compound & space group & theory & remark & energy of mixing from Fe5Pt4Ni and Fe5Ag4Ni in the Pmmm structure [meV/atom] \\
\hline
NiPt$_{3}$AgFe$_{5}$ & Pmm2 & DFT-HSE06 & doubtful: it includes the strain energy of another functional's geometry & -14.5 \\